Relaxed structures from a DFT study of interstitial O near the interface of SiO2 on Si0.75Ge0.25(110) strained to Si

They can include metastable forms and reference structures, such as a clean host or a free molecule. Learned potentials proposed many of the starting structures, and made any amorphous part.

A periodic cell (Ge24H6O74Si128, charge -2), relaxed in r2SCAN:
232
Lattice="10.8886 0 0 0 11.5491 0 -0.1192 0.8476 31.2664" pbc="T T T"
Si 1.514 0.332 0.615
Si 7.952 2.17 0.648
Si 1.505 4.098 0.56
Si 1.478 7.912 0.625
Si 2.863 6.035 0.698
Si 7.987 6.086 0.652
Si 2.751 9.892 0.682
Si 2.909 2.218 0.788
Si 6.704 4.144 0.845
Si 8.098 9.95 0.806
Si 6.648 0.226 0.854
Si 6.737 8.047 0.852
Si 9.517 2.204 2.447
Si 0.029 4.124 2.448
Si 0.027 0.309 2.485
Si 9.523 6.034 2.462
Ge 0.041 7.963 2.545
Si 9.566 9.933 2.605
Si 4.046 6.06 2.714
Si 4.01 9.918 2.665
Si 5.368 0.256 2.776
Si 4.071 2.188 2.781
Ge 5.417 4.134 2.809
Ge 5.411 8.011 2.788
Si 1.259 0.283 4.513
Si 8.193 2.194 4.455
Si 1.306 4.173 4.472
Si 8.231 6.053 4.489
Si 6.814 0.296 4.601
Ge 2.633 2.209 4.628
Si 6.891 4.133 4.647
Si 2.691 6.056 4.602
Si 1.322 7.947 4.59
Ge 2.666 9.912 4.607
Ge 8.212 9.908 4.589
Si 6.85 7.949 4.656
Si 9.53 6.095 6.443
Si -0.001 0.245 6.485
Si 5.487 0.252 6.543
Ge 9.506 2.175 6.468
Si 5.503 4.146 6.539
Ge 0.016 4.16 6.481
Si 4.113 6.041 6.483
Si 0.011 7.983 6.52
Si 5.459 7.971 6.538
Si 4.106 9.896 6.534
Ge 4.109 2.21 6.568
Si 9.55 9.891 6.557
Ge 1.376 0.266 8.445
Ge 8.16 6.062 8.398
Si 1.372 8.002 8.44
Si 6.829 0.261 8.466
Si 2.74 2.217 8.511
Si 8.166 2.188 8.455
Si 1.369 4.098 8.461
Si 6.816 4.102 8.467
Ge 2.748 6.046 8.455
Si 6.786 8.013 8.476
Si 2.773 9.876 8.467
Si 8.188 9.899 8.464
Si 4.065 2.199 10.426
Si 9.526 2.176 10.377
Si 0.032 4.067 10.386
Ge 5.462 4.122 10.429
Si 4.117 6.08 10.412
Ge 9.593 6.051 10.368
Si 0.064 8.01 10.402
Si 5.465 7.987 10.416
Si 4.072 9.866 10.428
Si 9.565 9.898 10.371
Si 0.015 11.821 10.414
Ge 5.45 11.811 10.415
Si 8.17 2.173 12.307
Si 1.373 4.079 12.314
Ge 8.181 6.042 12.344
Ge 2.72 6.054 12.331
Si 6.792 7.982 12.348
Ge 8.207 9.897 12.338
Si 1.412 11.81 12.319
Si 2.745 2.18 12.352
Si 6.822 4.082 12.39
Si 1.359 8.011 12.365
Si 2.757 9.889 12.391
Si 6.805 11.823 12.382
Ge 9.559 2.19 14.246
Si 9.626 6.031 14.226
Si 4.09 2.153 14.29
Si 0.071 4.112 14.26
Si 5.452 4.061 14.305
Ge 4.126 6.056 14.322
Si 0.039 7.974 14.299
Si 5.456 8.028 14.269
Si 9.606 9.892 14.268
Ge 0.12 11.791 14.321
Si 5.442 11.795 14.308
Si 4.04 9.901 14.387
Si 1.482 4.07 16.145
Ge 8.176 6.012 16.086
Si 6.938 8.036 16.065
Si 8.227 9.952 16.128
Si 6.779 4.093 16.228
Si 6.77 11.772 16.244
Si 2.81 2.147 16.257
Ge 8.189 2.166 16.251
Si 2.739 6.01 16.26
Ge 1.339 7.966 16.34
Si 2.744 9.914 16.414
Si 1.386 11.832 16.364
O 6.183 8.191 17.514
Si 0.174 4.161 18.037
Si 9.544 5.934 17.988
Si 9.645 2.308 18.142
Si 9.441 9.947 18.12
Si 4.166 2.148 18.18
Si 5.477 4.095 18.198
Si 3.974 5.902 18.228
Si 10.698 7.958 18.227
Si 5.456 11.721 18.209
Si -0.044 11.811 18.264
Si 3.9 9.983 18.509
Si 5.051 7.905 18.632
O 8.587 5.515 19.279
H 3.275 2.171 19.383
O 8.651 2.757 19.394
O 0.918 4.276 19.534
O 8.528 10.076 19.507
O 6.431 11.7 19.549
O 6.396 4.099 19.585
O 3.064 5.796 19.602
O 0.72 11.618 19.727
Si 7.98 4.146 19.894
O 3.041 10.412 19.869
O 5.863 7.542 20.019
Si 7.448 10.822 20.434
Si 1.816 5.263 20.45
Si 0.238 7.904 20.508
Si 1.653 10.679 20.655
O 0.98 6.534 21.008
O 1.002 9.246 21.041
H 9.8 7.919 21.158
O 6.698 9.675 21.303
O 8.303 4.208 21.457
Si 6.023 8.218 21.454
O 8.114 11.854 21.496
O 2.361 4.448 21.732
O 4.562 8.415 22.131
O 1.809 11.437 22.077
O 4.889 3.982 22.537
O 6.853 7.242 22.462
O 3.083 2.064 22.633
Si 3.302 3.666 22.749
O 6.613 2.054 22.907
Si 8.696 4.666 22.927
Si 7.694 0.859 22.953
O 9.131 6.231 23.047
Si 2.03 0.993 23.226
Si 6.057 3.433 23.533
O 9.924 3.785 23.479
Si 8.038 7.313 23.571
O 9.013 1.318 23.743
O 0.68 1.762 23.677
Si 4.404 8.436 23.733
O 8.364 8.909 23.729
O 7.318 4.422 23.767
O 6.988 11.222 23.768
O 3.133 9.326 24.128
Si 10.166 2.349 24.185
O 2.926 4.054 24.288
O 4.124 6.923 24.261
O 5.769 9.034 24.389
H 0.311 9.672 24.368
Si 7.198 9.799 24.465
O 2.604 11.815 24.559
O 5.346 3.26 24.991
O 7.771 6.866 25.116
Si 2.338 10.317 25.126
O 0.758 9.966 25.164
Si 3.919 3.799 25.551
O 10.079 2.551 25.792
Si 3.588 6.696 25.777
O 1.981 6.894 25.845
O 7.606 10.069 26.002
O 10.261 7.149 26.112
O 4.042 5.233 26.305
Si 8.79 6.487 26.321
O 9.028 4.889 26.357
O 3.314 2.678 26.522
H 6.498 0.753 26.569
O 4.285 7.858 26.642
O 2.885 10.13 26.638
Si 0.778 7.053 26.911
Si 9.439 3.451 26.975
Si 6.734 10.947 27.067
O 5.349 10.192 27.308
Si 4.046 9.278 27.378
O 8.111 2.796 27.636
O 8.145 7.074 27.672
O 1.39 1.333 27.761
O 1.011 8.337 27.848
Si 2.665 2.303 27.941
O 0.825 5.799 27.909
O 10.473 3.595 28.212
O 7.497 10.98 28.485
O 9.893 12.074 28.547
O 2.179 3.671 28.664
O 9.691 9.474 28.694
Si 0.787 4.484 28.822
O 3.737 1.503 28.854
O 7.396 4.967 28.913
O 3.811 8.866 28.922
Si 0.569 12.154 28.948
Si 7.443 3.367 29.002
Si 7.425 6.564 29.019
Si 0.368 9.21 29.032
O 5.913 2.874 29.065
O 5.912 7.146 29.083
O 1.129 10.64 29.099
Si 8.962 10.864 29.105
Si 4.798 2.093 29.926
Si 4.769 7.973 29.891
O 8.303 2.916 30.304
O 8.323 6.998 30.302
O 0.719 1.369 30.365
O 0.562 4.861 30.373
O 0.507 8.524 30.482
O 3.811 6.942 30.685
O 8.907 10.935 30.709
O 5.53 0.938 30.781
H 3.557 10.765 30.793
O 3.988 3.091 30.899
O 5.537 9.001 30.864
H 5.63 5.034 30.977

A periodic cell (Ge24H6O74Si128), relaxed in r2SCAN:
232
Lattice="10.8886 0 0 0 11.5491 0 -0.1192 0.8476 31.2664" pbc="T T T"
Si 1.495 0.315 0.624
Si 1.514 4.09 0.554
Si 7.936 2.158 0.655
Si 2.87 6.032 0.68
Si 7.971 6.078 0.653
Si 1.471 7.894 0.663
Si 2.732 9.877 0.712
Si 2.898 2.195 0.788
Si 6.688 4.133 0.85
Si 8.082 9.93 0.808
Si 6.64 0.209 0.864
Si 6.714 8.035 0.852
Si 0.009 0.298 2.511
Si 9.503 2.2 2.466
Si 0.025 4.119 2.463
Si 9.502 6.023 2.479
Ge 0.024 7.948 2.58
Si 9.546 9.919 2.623
Si 4.033 6.045 2.716
Si 3.992 9.901 2.702
Si 5.352 0.242 2.79
Si 4.051 2.176 2.798
Ge 5.405 4.119 2.819
Ge 5.398 7.992 2.803
Si 1.243 0.267 4.547
Si 8.166 2.191 4.471
Si 1.291 4.157 4.495
Si 8.205 6.041 4.503
Si 6.791 0.286 4.622
Si 2.673 6.044 4.607
Si 1.305 7.941 4.618
Ge 2.649 9.899 4.643
Ge 8.189 9.9 4.604
Ge 2.617 2.195 4.653
Si 6.861 4.125 4.665
Si 6.829 7.943 4.679
Si 10.855 0.242 6.514
Ge 9.473 2.167 6.482
Ge -0.015 4.148 6.498
Si 4.086 6.041 6.508
Si 9.502 6.085 6.471
Si 5.463 0.255 6.564
Ge 4.08 2.205 6.596
Si 5.474 4.141 6.559
Si -0.022 7.977 6.555
Si 5.439 7.97 6.578
Si 4.087 9.897 6.568
Si 9.517 9.887 6.581
Ge 8.129 6.061 8.426
Ge 1.349 0.265 8.476
Si 6.798 0.263 8.491
Si 2.706 2.218 8.536
Si 8.132 2.188 8.466
Si 1.34 4.106 8.483
Si 6.781 4.1 8.494
Ge 2.721 6.05 8.474
Si 1.342 7.995 8.48
Si 6.755 8.004 8.533
Si 2.743 9.873 8.506
Si 8.152 9.896 8.498
Si 9.496 2.186 10.39
Si -0.007 4.087 10.412
Si 4.083 6.087 10.428
Ge 9.547 6.063 10.401
Si 0.023 8.019 10.434
Si 9.518 9.898 10.414
Si -0.028 11.817 10.445
Ge 5.415 11.813 10.445
Si 4.021 2.198 10.465
Ge 5.419 4.126 10.455
Si 5.437 7.987 10.49
Si 4.043 9.863 10.474
Si 8.131 2.198 12.309
Si 1.335 4.099 12.346
Ge 2.685 6.066 12.349
Si 2.689 2.184 12.392
Si 6.783 4.098 12.406
Ge 8.137 6.056 12.385
Si 1.32 8.022 12.407
Si 2.722 9.899 12.426
Ge 8.169 9.897 12.386
Si 1.353 11.803 12.368
Si 6.783 11.834 12.402
Si 6.744 7.996 12.458
Ge 9.528 2.232 14.225
Si 4.06 2.17 14.304
Si 5.426 4.073 14.324
Si 0.033 4.151 14.291
Ge 4.107 6.065 14.328
Si 9.557 6.057 14.289
Ge 0.006 11.799 14.348
Si 5.423 11.827 14.323
Si -0.01 7.979 14.355
Si 5.431 8.029 14.432
Si 4.031 9.926 14.412
Si 9.5 9.865 14.368
Ge 8.212 2.202 16.235
Si 1.468 4.109 16.166
Si 6.758 4.087 16.244
Ge 8.126 6.029 16.178
Si 8.085 9.896 16.242
Si 6.78 11.831 16.239
Si 2.783 2.173 16.264
Si 2.751 6.04 16.268
Ge 1.317 7.971 16.373
Si 6.749 7.978 16.403
Si 2.644 9.972 16.358
Si 1.308 11.889 16.355
Si 0.201 4.191 18.085
Si 9.539 5.934 18.056
Si 9.405 9.952 18.145
Si 4.138 2.184 18.202
Si 9.636 2.352 18.158
Si 5.482 4.055 18.216
Si 4.065 5.87 18.191
Si 5.489 11.842 18.187
Si 10.674 7.971 18.251
Si 10.764 11.843 18.27
Si 5.493 7.651 18.447
Si 3.827 10.265 18.377
O 4.517 8.882 18.862
H 3.236 2.184 19.392
O 8.614 2.756 19.387
O 8.612 5.5 19.353
O 1.037 4.323 19.518
O 8.524 10.051 19.537
O 6.422 11.659 19.533
O 6.39 4.104 19.601
O 3.143 5.905 19.552
O 2.957 10.763 19.666
O 0.552 11.661 19.762
Si 7.968 4.136 19.947
O 6.321 7.407 19.852
Si 1.937 5.316 20.439
Si 0.348 7.948 20.519
Si 7.42 10.786 20.453
Si 1.635 10.796 20.599
O 1.197 9.274 20.914
O 1.08 6.57 20.995
H 9.945 8.011 21.233
Si 6.181 8.063 21.328
O 6.676 9.605 21.272
O 8.291 4.15 21.505
O 8.076 11.826 21.502
O 2.514 4.495 21.695
O 4.684 8.103 21.972
O 1.82 11.514 22.015
O 7.032 7.143 22.369
O 3.117 2.085 22.623
O 4.98 3.956 22.581
Si 3.383 3.676 22.756
Si 7.732 0.798 22.994
O 6.666 2.005 23.003
Si 8.75 4.594 22.969
O 9.248 6.143 23.072
Si 2.089 0.991 23.224
O 9.974 3.687 23.472
Si 8.154 7.252 23.538
Si 6.117 3.395 23.607
Si 4.481 8.283 23.574
O 9.09 1.218 23.739
O 8.449 8.853 23.68
O 0.762 1.728 23.771
O 7.39 4.371 23.843
O 7.031 11.145 23.785
O 3.236 9.239 23.919
Si 10.212 2.268 24.213
O 4.151 6.827 24.225
O 5.839 8.899 24.227
O 2.972 4.054 24.287
Si 7.241 9.691 24.412
O 2.728 11.731 24.474
H 0.396 9.158 24.801
O 0.819 10.019 24.789
Si 2.419 10.206 24.935
O 5.37 3.234 25.047
O 7.861 6.844 25.096
Si 3.932 3.778 25.572
O 10.071 2.498 25.815
Si 3.663 6.673 25.766
O 2.06 6.943 25.884
O 7.592 9.904 25.976
O 10.335 7.148 26.133
O 4.056 5.208 26.332
Si 8.855 6.474 26.321
O 9.102 4.878 26.372
O 3.285 2.666 26.531
O 2.884 9.943 26.47
H 6.701 12.253 26.486
O 4.443 7.815 26.59
Si 0.846 7.02 26.948
Si 9.459 3.425 26.986
Si 6.779 10.884 26.996
O 5.308 10.285 27.186
Si 4.101 9.244 27.273
O 8.117 2.8 27.651
O 8.192 7.044 27.675
O 1.389 1.296 27.794
O 0.891 5.734 27.898
O 1.038 8.286 27.919
Si 2.666 2.266 27.955
O 10.488 3.556 28.233
O 7.489 10.867 28.45
O 9.876 12.024 28.554
O 2.189 3.612 28.728
O 9.699 9.424 28.712
Si 0.804 4.44 28.837
O 3.871 8.87 28.837
O 3.752 1.472 28.86
Si 7.451 3.361 29.016
O 7.399 4.96 28.952
Si 7.456 6.558 29.02
Si 0.55 12.118 28.965
O 5.925 2.859 29.098
O 5.95 7.156 29.099
Si 0.372 9.176 29.071
O 1.126 10.61 29.136
Si 8.944 10.806 29.096
Si 4.806 2.062 29.933
Si 4.779 7.988 29.854
O 8.31 2.908 30.327
O 8.342 6.986 30.321
O 0.671 1.329 30.394
O 0.559 4.852 30.383
O 0.479 8.515 30.54
O 3.794 6.976 30.655
O 8.871 10.898 30.704
O 5.533 0.904 30.795
H 3.561 10.743 30.841
O 4 3.045 30.933
O 5.512 9.005 30.874
H 5.594 5.026 30.999

A periodic cell (Ge24H6O74Si128), relaxed in r2SCAN:
232
Lattice="10.8886 0 0 0 11.5491 0 -0.1192 0.8476 31.2664" pbc="T T T"
Si 1.517 4.108 0.548
Si 1.498 0.329 0.614
Si 7.938 2.164 0.625
Si 7.97 6.082 0.621
Si 1.469 7.906 0.641
Si 2.87 6.045 0.681
Si 2.731 9.888 0.696
Si 6.637 0.219 0.845
Si 2.905 2.211 0.766
Si 6.688 4.138 0.827
Si 6.714 8.04 0.83
Si 8.079 9.939 0.802
Si 9.499 2.205 2.447
Si 0.009 0.307 2.5
Si 0.022 4.124 2.45
Si 9.498 6.029 2.455
Ge 0.019 7.955 2.559
Si 9.543 9.928 2.617
Si 4.036 6.054 2.711
Si 3.992 9.909 2.686
Si 5.352 0.251 2.775
Si 4.049 2.185 2.782
Ge 5.407 4.126 2.801
Ge 5.401 8.001 2.785
Si 1.241 0.273 4.537
Si 8.163 2.196 4.455
Si 1.288 4.162 4.483
Si 8.203 6.046 4.484
Si 6.787 0.292 4.611
Ge 2.616 2.201 4.64
Si 6.859 4.131 4.65
Si 2.67 6.05 4.597
Si 1.3 7.947 4.6
Ge 2.647 9.904 4.628
Ge 8.187 9.907 4.598
Si 6.828 7.949 4.664
Si 10.853 0.246 6.503
Ge 9.468 2.171 6.469
Si 5.471 4.145 6.546
Ge -0.019 4.151 6.487
Si 4.082 6.044 6.498
Si 9.498 6.089 6.457
Si -0.025 7.981 6.541
Si 5.458 0.258 6.555
Ge 4.077 2.209 6.587
Si 5.435 7.973 6.562
Si 4.082 9.9 6.557
Si 9.513 9.892 6.576
Ge 8.124 6.062 8.415
Ge 1.344 0.266 8.467
Si 6.79 0.266 8.486
Si 2.701 2.219 8.528
Si 8.126 2.189 8.456
Si 1.335 4.106 8.473
Si 6.774 4.101 8.484
Ge 2.717 6.051 8.465
Si 1.337 7.996 8.468
Si 6.751 8.007 8.517
Si 2.738 9.874 8.497
Si 8.147 9.899 8.494
Si 9.488 2.184 10.381
Si -0.013 4.084 10.402
Ge 5.411 4.121 10.447
Si 4.08 6.087 10.418
Ge 9.543 6.061 10.39
Si 0.018 8.019 10.424
Si 9.511 9.899 10.414
Si -0.034 11.817 10.435
Ge 5.407 11.813 10.446
Si 4.008 2.197 10.465
Si 5.433 7.988 10.472
Si 4.035 9.862 10.469
Si 8.13 2.187 12.306
Si 1.329 4.107 12.337
Ge 2.681 6.068 12.338
Si 2.676 2.183 12.398
Si 6.777 4.087 12.398
Ge 8.127 6.045 12.371
Si 1.309 8.021 12.4
Si 6.742 7.99 12.433
Si 2.714 9.902 12.425
Ge 8.161 9.896 12.391
Si 1.341 11.799 12.362
Si 6.771 11.828 12.409
Ge 9.551 2.23 14.208
Si 4.057 2.166 14.308
Si 5.425 4.067 14.319
Si 0.029 4.157 14.282
Si 9.516 6.049 14.294
Ge 4.1 6.058 14.317
Si -0.05 7.964 14.333
Si 5.425 11.827 14.346
Si 5.417 8.028 14.391
Si 4.027 9.917 14.411
Si 9.47 9.855 14.392
Ge 0.007 11.775 14.352
Ge 8.258 2.24 16.223
Si 1.464 4.078 16.156
Si 6.745 4.091 16.249
Si 2.732 6.011 16.25
Ge 8.06 6.07 16.184
Si 6.829 11.894 16.235
Si 2.794 2.146 16.278
Ge 1.281 7.932 16.331
Si 8.052 9.906 16.282
Si 1.34 11.847 16.346
Si 6.648 8.012 16.402
Si 2.646 9.894 16.366
Si 9.504 5.947 18.032
Si 0.18 4.203 18.061
Si 4.123 2.162 18.243
Si 9.672 2.34 18.165
Si 5.456 4.053 18.221
Si 4.02 5.86 18.193
Si 10.667 7.968 18.233
Si 9.415 9.964 18.168
Si -0.056 11.821 18.263
Si 5.726 12.021 18.294
Si 5.237 7.776 18.369
Si 3.748 9.611 18.447
O 5.027 10.591 18.542
O 8.584 5.524 19.34
H 3.227 2.155 19.438
O 8.656 2.782 19.384
O 0.986 4.346 19.509
O 6.776 12.046 19.547
O 6.39 4.092 19.588
O 3.09 5.915 19.552
O 8.586 10.102 19.595
O 2.825 9.981 19.748
O 0.774 11.603 19.673
O 6.094 7.699 19.791
Si 7.968 4.144 19.93
Si 1.883 5.329 20.44
Si 0.17 7.879 20.533
Si 7.535 10.95 20.481
Si 1.587 10.576 20.631
O 1.027 6.576 21.016
H 9.694 7.747 21.07
O 0.748 9.283 21.122
O 6.611 9.834 21.218
Si 6.122 8.286 21.293
O 8.271 4.161 21.49
O 8.232 11.855 21.625
O 2.463 4.499 21.685
O 4.652 8.294 21.992
O 1.938 11.405 21.963
O 7.022 7.32 22.261
O 3.067 2.073 22.553
O 4.933 3.948 22.551
Si 3.337 3.659 22.724
O 6.645 2.024 22.975
Si 8.711 4.621 22.952
O 9.176 6.181 23.023
Si 7.732 0.837 23.067
Si 2.057 0.957 23.145
O 9.942 3.723 23.461
Si 8.109 7.322 23.48
O 0.681 1.683 23.606
Si 6.08 3.409 23.578
Si 4.463 8.366 23.6
O 8.436 8.912 23.683
O 7.34 4.403 23.81
O 6.989 11.184 23.819
O 9.008 1.293 23.919
O 3.217 9.3 23.983
Si 10.218 2.31 24.208
O 4.127 6.883 24.186
O 2.925 4.022 24.258
O 5.835 8.93 24.266
Si 7.234 9.734 24.442
O 2.66 11.788 24.47
H 0.376 9.194 24.8
O 0.785 10.06 24.84
O 5.338 3.251 25.021
O 7.822 6.882 25.039
Si 2.382 10.27 24.976
Si 3.898 3.792 25.543
Si 3.614 6.706 25.72
O 10.205 2.59 25.811
O 2.01 6.97 25.823
O 7.6 9.945 26.002
O 10.295 7.172 26.105
O 9.069 4.904 26.323
O 4.01 5.238 26.274
Si 8.811 6.5 26.27
H 6.658 0.723 26.523
O 3.27 2.692 26.527
O 2.869 10.032 26.509
O 4.37 7.847 26.569
Si 0.814 7.051 26.908
Si 9.482 3.472 26.96
Si 6.765 10.903 27.026
O 5.31 10.268 27.213
Si 4.068 9.269 27.283
O 8.145 2.812 27.608
O 8.144 7.057 27.628
O 1.372 1.329 27.792
O 0.897 5.777 27.873
O 1.016 8.324 27.868
Si 2.651 2.296 27.951
O 10.467 3.629 28.237
O 7.477 10.893 28.478
O 9.867 12.043 28.55
O 2.179 3.646 28.719
O 9.69 9.44 28.708
O 3.738 1.496 28.85
Si 0.804 4.493 28.826
O 3.841 8.87 28.841
O 7.387 4.961 28.91
Si 7.462 3.361 28.975
Si 7.432 6.56 28.983
Si 0.367 9.195 29.047
Si 0.541 12.139 28.959
O 5.938 2.844 29.06
O 5.923 7.152 29.073
O 1.118 10.631 29.122
Si 8.942 10.824 29.102
Si 4.766 7.989 29.844
Si 4.809 2.075 29.912
O 8.311 2.917 30.296
O 8.323 6.988 30.282
O 0.663 1.345 30.39
O 0.567 4.905 30.372
O 0.496 8.517 30.507
O 3.794 6.977 30.657
O 8.889 10.911 30.711
O 5.525 0.914 30.779
H 3.56 10.753 30.826
O 4.011 3.066 30.913
O 5.514 9.009 30.851
H 5.596 5.032 30.976

A periodic cell (Ge24H6O74Si128), relaxed in r2SCAN:
232
Lattice="10.8886 0 0 0 11.5491 0 -0.1192 0.8476 31.2664" pbc="T T T"
Si 1.52 4.11 0.544
Si 1.502 0.329 0.609
Si 7.943 2.169 0.634
Si 7.981 6.085 0.625
Si 2.874 6.048 0.675
Si 1.471 7.909 0.65
Si 2.736 9.889 0.697
Si 2.906 2.212 0.769
Si 6.694 4.144 0.832
Si 6.726 8.043 0.835
Si 8.089 9.943 0.801
Si 6.648 0.222 0.859
Si 9.509 2.209 2.449
Si 0.017 0.309 2.498
Si 0.03 4.128 2.451
Si 9.507 6.032 2.459
Ge 0.029 7.956 2.57
Si 9.554 9.93 2.614
Si 4.038 6.058 2.708
Si 3.999 9.911 2.686
Si 5.354 0.255 2.78
Si 4.051 2.189 2.784
Ge 5.409 4.13 2.802
Ge 5.408 8.003 2.786
Si 1.249 0.276 4.534
Si 8.17 2.2 4.454
Si 1.296 4.166 4.484
Si 8.209 6.049 4.486
Si 6.794 0.295 4.61
Ge 2.622 2.205 4.641
Si 6.864 4.134 4.649
Si 2.678 6.053 4.598
Si 1.31 7.949 4.608
Ge 2.655 9.907 4.628
Ge 8.194 9.91 4.593
Si 6.834 7.952 4.665
Si 10.86 0.249 6.5
Ge 9.476 2.174 6.466
Si 5.479 4.149 6.547
Ge -0.012 4.156 6.486
Si 4.09 6.047 6.498
Si 9.505 6.092 6.457
Si -0.019 7.984 6.544
Si 5.466 0.262 6.551
Ge 4.084 2.212 6.585
Si 5.443 7.976 6.564
Si 4.09 9.903 6.555
Si 9.52 9.895 6.572
Ge 8.133 6.067 8.414
Ge 1.352 0.27 8.462
Si 6.8 0.269 8.478
Si 2.708 2.225 8.523
Si 8.134 2.194 8.451
Si 1.341 4.111 8.472
Si 6.785 4.107 8.482
Ge 2.724 6.054 8.465
Si 1.343 7.998 8.47
Si 6.758 8.009 8.519
Si 2.744 9.876 8.492
Si 8.154 9.901 8.489
Si 9.497 2.19 10.374
Si -0.005 4.091 10.402
Ge 5.428 4.131 10.448
Si 4.084 6.088 10.421
Ge 9.549 6.067 10.391
Si 0.026 8.022 10.427
Si 9.518 9.9 10.408
Si -0.028 11.821 10.429
Ge 5.408 11.813 10.426
Si 4.024 2.207 10.453
Si 5.439 7.989 10.475
Si 4.042 9.862 10.459
Si 8.123 2.183 12.286
Si 1.329 4.109 12.343
Ge 2.692 6.071 12.348
Si 1.363 11.81 12.342
Si 2.69 2.196 12.38
Si 6.792 4.099 12.403
Ge 8.144 6.062 12.38
Si 1.323 8.026 12.4
Si 6.738 7.991 12.445
Si 2.722 9.904 12.413
Ge 8.166 9.895 12.383
Si 6.773 11.827 12.38
Ge 9.521 2.198 14.194
Si 4.063 2.178 14.29
Si -0.023 4.132 14.262
Si 5.432 4.08 14.322
Ge 4.093 6.06 14.345
Si 9.553 6.081 14.295
Ge 0.042 11.787 14.33
Si 5.421 11.831 14.302
Si 0.007 7.994 14.36
Si 5.423 8.039 14.417
Si 4.035 9.929 14.397
Si 9.514 9.877 14.359
Si 1.375 4.014 16.135
Si 2.785 2.155 16.247
Ge 8.218 2.201 16.209
Si 6.788 4.111 16.23
Si 2.626 5.922 16.205
Ge 8.101 6.083 16.177
Si 8.115 9.944 16.244
Si 6.776 11.857 16.215
Si 1.362 11.835 16.336
Ge 1.344 7.961 16.38
Si 6.738 8.062 16.384
Si 2.749 9.933 16.412
Si 9.521 5.946 18.038
Si 9.615 2.299 18.147
Si 0.118 4.148 18.074
Si 4.149 2.296 18.174
Si 5.525 4.168 18.197
Si 3.843 5.744 18.171
Si 10.669 7.976 18.241
Si 9.417 9.978 18.177
Si 5.524 11.978 18.185
O 4.138 7.331 18.3
Si -0.035 11.817 18.259
Si 5.426 8.301 18.407
Si 4.07 10.233 18.391
O 8.569 2.743 19.346
O 8.608 5.515 19.348
H 3.256 2.272 19.372
O 6.5 11.842 19.513
O 0.783 4.225 19.602
O 6.39 4.16 19.609
O 3.075 5.393 19.551
O 8.523 10.133 19.564
O 0.843 11.61 19.638
O 6.202 7.8 19.776
O 3.205 10.482 19.783
Si 7.975 4.138 19.929
Si 1.795 5.145 20.478
Si 0.371 7.921 20.494
Si 7.445 10.938 20.46
Si 1.805 10.703 20.579
O 1.124 6.542 20.927
O 1.22 9.237 20.914
H 9.979 7.976 21.228
Si 6.147 8.277 21.323
O 6.633 9.822 21.314
O 8.335 4.122 21.478
O 8.12 11.95 21.523
O 2.291 4.387 21.802
O 4.657 8.248 21.981
O 1.906 11.468 21.988
O 7.026 7.29 22.277
O 4.876 4.006 22.576
O 3.13 2.05 22.684
Si 3.297 3.653 22.804
Si 8.724 4.641 22.937
Si 7.697 0.888 23.008
O 6.602 2.069 22.973
O 9.197 6.2 22.994
Si 2.054 0.965 23.206
O 9.948 3.77 23.505
Si 8.128 7.326 23.482
O 0.692 1.727 23.642
Si 6.055 3.464 23.57
Si 4.463 8.355 23.591
O 8.434 8.921 23.67
O 9.011 1.33 23.809
O 7.326 4.454 23.76
O 7.01 11.215 23.782
O 3.212 9.284 23.969
Si 10.204 2.331 24.202
O 4.15 6.878 24.208
O 5.833 8.957 24.231
O 2.914 4.045 24.336
Si 7.231 9.762 24.408
O 2.601 11.746 24.522
O 0.763 9.97 24.84
H 0.364 9.098 24.853
O 5.357 3.302 25.034
O 7.858 6.883 25.041
Si 2.354 10.214 24.985
Si 3.92 3.812 25.593
Si 3.649 6.716 25.747
O 10.15 2.551 25.813
O 2.046 6.989 25.856
O 7.579 9.97 25.973
O 10.323 7.157 26.111
O 9.076 4.895 26.333
O 4.037 5.256 26.326
Si 8.835 6.493 26.277
H 6.658 0.751 26.506
O 2.848 9.978 26.514
O 3.323 2.69 26.57
O 4.425 7.86 26.574
Si 0.836 7.036 26.927
Si 9.471 3.457 26.967
Si 6.755 10.93 27.004
O 5.29 10.314 27.197
Si 4.082 9.275 27.285
O 8.133 2.81 27.621
O 8.165 7.054 27.633
O 1.389 1.314 27.789
O 0.918 5.742 27.863
O 1.01 8.293 27.912
Si 2.667 2.278 27.973
O 10.473 3.606 28.233
O 7.476 10.905 28.452
O 9.872 12.043 28.539
O 2.181 3.622 28.744
O 9.68 9.442 28.707
Si 0.806 4.47 28.83
O 3.861 8.878 28.843
O 3.74 1.473 28.882
O 7.388 4.963 28.915
Si 7.455 3.364 28.986
Si 7.446 6.562 28.987
Si 0.545 12.131 28.955
O 5.932 2.847 29.07
O 5.941 7.161 29.077
Si 0.353 9.19 29.064
O 1.114 10.621 29.123
Si 8.936 10.832 29.089
Si 4.781 7.994 29.848
Si 4.816 2.069 29.93
O 8.31 2.92 30.304
O 8.338 6.987 30.287
O 0.666 1.34 30.385
O 0.562 4.899 30.37
O 0.467 8.531 30.534
O 3.804 6.983 30.655
O 8.875 10.927 30.697
O 5.541 0.911 30.791
H 3.564 10.75 30.825
O 4.022 3.065 30.928
O 5.525 9.014 30.857
H 5.605 5.036 30.978
